amorphous InGaZnO4 (cooled at 270 K/ps), O atom (bonded to 3 In and 1 Ga; 3.02 Å from the defect) at an O vacancy holding two H (charge +2; as one H on metal and a hydroxyl; the missing O was bonded to 2 In and 1 Ga; nearest metals Ga at 1.8 Å, In at 2.4 Å, Zn at 2.9 Å, In at 3.0 Å and In at 3.7 Å) by LAK on r2SCAN geometries (remark: such values missed their lab check; a learned potential made the glass) → quadrupole coupling C_Q of ¹⁷O 3.14 MHz
amorphous indium gallium oxide with an atomic In:Ga ratio of 3:1, O atom (bonded to 4 In at 2.12 to 2.28 Å), quenched structure 3, no defects by HSE06 on r2SCAN geometries (remark: such values missed their lab check; a learned potential made the glass) → quadrupole coupling C_Q of ¹⁷O -2.01 MHz
amorphous In-Ga-Zn oxide (In:Ga:Zn = 2:1:1), O atom (bonded to 2 In, 1 Ga and 1 Zn at 1.85 to 2.38 Å), defect-free, quenched sample 1 by HSE06 on r2SCAN geometries (remark: such values missed their lab check; a learned potential made the glass) → quadrupole coupling C_Q of ¹⁷O 3.31 MHz
amorphous In-Ga-Zn oxide (In:Ga:Zn = 1:2:1), O atom (bonded to 2 In and 1 Ga at 1.91 to 2.10 Å), defect-free, quenched sample 2 by LAK on r2SCAN geometries (remark: such values missed their lab check; a learned potential made the glass) → quadrupole coupling C_Q of ¹⁷O 4.63 MHz